Simulation summary

GW (G0W0 from r2SCAN) run on Al5Cd2LiTe10 (space group I-4), start: r²SCAN finished: theoretical band gap = 3.05 eV
r²SCAN run on Rh2TeZn (space group I4/mmm) finished: theoretical band gap = 0.00 eV